DFT results

Calculations on a (100) slab of anti-K2NiF4-type Ca₄Bi₂O (9.4 Å thick film) with r2SCAN yield a surface energy of 0.89 J/m².
Calculations on a (112̄0) slab of layered lithium cobalt dioxide (R3̄m, No. 166) (5.6 Å thick film) with PBEsol yield a surface energy of 2.31 J/m².
With PBE, we obtain for a (110) slab of YLuN₂ (P4/mmm, No. 123) (9.5 Å thick film) (remark: doubtful: it includes the strain energy of another functional's geometry) a surface energy of 0.97 J/m².
With PET-MAD-S 1.6 (machine-learned potential), we obtain for a (112̄0) slab of HfNbAlC (P3̄m1, No. 164) (4.8 Å thick film) a surface energy of 2.53 J/m².
With PET-MAD-S 1.6 (machine-learned potential), we obtain for the (001) surface of HfO2 (Pbca) (5.1 Å film) a surface energy of 1.76 J/m².
With LDA, we obtain for a (111) slab of elemental iron (Fm3̄m, No. 225) (5.9 Å thick film) (remark: doubtful) a surface energy of 3.49 J/m². Experiment gives Fe (δ, Im-3m) a mean surface energy of 2.22 J/m² (high temperature, printed temperature unit doubtful).
Calculations on a (010) slab of PdNiGe₂ (Pmc2₁, No. 26) (18.0 Å thick film) with r2SCAN (remark: doubtful: it includes the strain energy of another functional's geometry) yield a surface energy of 1.59 J/m².
With MACE-MPA-0 (machine-learned potential), we obtain for a (010) slab of BaAu₂PbO₄ (C2/m, No. 12) (3.8 Å thick film) a surface energy of 0.30 J/m².
Calculations on a (110) slab of TiTaC₂ (P4/mmm, No. 123) (13.3 Å thick film) with LDA (VWN) (remark: doubtful: it includes the strain energy of another functional's geometry) yield a surface energy of 2.01 J/m².
With PET-OMat-S+D3(BJ) (machine-learned potential), we obtain for the (11-20) surface of In4AlAs2Sb3 (R3m) (9.0 Å film) a surface energy of 0.58 J/m².
With r2SCAN+D3(BJ), we obtain for the (110) surface of InN (F-43m) (5.3 Å film) (remark: doubtful: it includes the strain energy of another functional's geometry) a surface energy of 1.75 J/m².
With PBEsol, we obtain for a (001) slab of lithium fluoride (22.0 Å thick film) a surface energy of 0.35 J/m². In experiments on LiF (Fm-3m), the surface energy is 0.34 J/m² (single crystal, solid-vapour).
With MACE-MPA-0 (machine-learned potential), we obtain for the (10-11) surface of Rb2CO3 (P63/mcm) (4.1 Å film) a surface energy of 0.14 J/m².
With PBEsol, we obtain for a (100) slab of LiFeP (P4/nmm, No. 129) (3.6 Å thick film) (remark: doubtful) a surface energy of 1.79 J/m².
Calculations on a (110) slab of HfSnS₄ (Imma, No. 74) (5.1 Å thick film) with optB88-vdW (remark: doubtful: it includes the strain energy of another functional's geometry) yield a surface energy of 0.52 J/m².
With PET-OMat-S (machine-learned potential), we obtain for the (110) surface of RuNiAl2 (P4/mmm) (4.2 Å film) a surface energy of 1.96 J/m².
With PET-OMAD-S+D3(BJ) (machine-learned potential), we obtain for a (110) slab of rocksalt silver monochloride (15.4 Å thick film) a surface energy of 0.68 J/m².
With MACE-MPA-0 (machine-learned potential), we obtain for the (100) surface of Co2Si (Pnma) (4.8 Å film) a surface energy of 2.19 J/m².
Calculations on a (112̄0) slab of trigonal dititanium carbide (R3̄m, No. 166) (6.2 Å thick film) with MACE-MPA-0 (machine-learned potential) yield a surface energy of 2.80 J/m².
Calculations on a (112̄0) slab of PtSeTe (P3m1, No. 156) (7.8 Å thick film) with PET-OMAD-S (machine-learned potential) yield a surface energy of 0.99 J/m².
Calculations on a (100) slab of HfIrSi₂ (Pmn2₁, No. 31) (12.1 Å thick film) with PET-OMat-S (machine-learned potential) yield a surface energy of 1.39 J/m².
Calculations on the (11-20) surface of ZnHfO3 (R3c) (10.6 Å film) with PBE (remark: doubtful: it includes the strain energy of another functional's geometry) yield a surface energy of 1.45 J/m².
With PET-MAD-S 1.6 (machine-learned potential), we obtain for a (001) slab of CrB-type calcium monosilicide (13.5 Å thick film) a surface energy of 0.91 J/m².
Calculations on the (11-20) surface of GaAlN2 (P3m1) (7.9 Å film) with PBE+D3 (remark: doubtful: it includes the strain energy of another functional's geometry) yield a surface energy of 2.27 J/m².
Calculations on the (100) surface of Sr2CuO2Br2 (I4/mmm) (6.0 Å film) with PET-OMat-S (machine-learned potential) yield a surface energy of 0.93 J/m².
Calculations on the (110) surface of FeCo2Ni (P4/mmm) (5.2 Å film) with LDA (remark: doubtful: it includes the strain energy of another functional's geometry) yield a surface energy of 3.35 J/m².
Calculations on a (010) slab of InGa₂As₃ (Imm2, No. 44) (12.5 Å thick film) with r2SCAN (remark: doubtful: it includes the strain energy of another functional's geometry) yield a surface energy of 0.67 J/m².
Calculations on a (0001) slab of C40 tantalum disilicide (8.7 Å thick film) with PBEsol yield a surface energy of 2.59 J/m².
With PW91, we obtain for a (110) slab of ZrCu₂Cd (Fm3̄m, No. 225) (6.8 Å thick film) (remark: doubtful: it includes the strain energy of another functional's geometry) a surface energy of 1.63 J/m².
With PET-OMAD-S (machine-learned potential), we obtain for a (111) slab of Cu3Au-type PtCu₃ (6.5 Å thick film) a surface energy of 1.66 J/m².
With r2SCAN, we obtain for a (111) slab of blue gold (AuIn₂) (3.8 Å thick film) (remark: doubtful: it includes the strain energy of another functional's geometry) a surface energy of 0.59 J/m².
With PET-OMat-S (machine-learned potential), we obtain for a (111) slab of diiridium phosphide (Fm3̄m, No. 225) (6.5 Å thick film) a surface energy of 1.89 J/m².